Calculated properties

- Nb3WS8 (R-3m): DFT (LDA) (remark: doubtful: it includes the strain energy of another functional's geometry) formation energy from the elements -1.03 eV atom⁻¹